* Ir5Ni (Cmmm): SevenNet-0 (machine-learned potential) incompressibility 318 GPa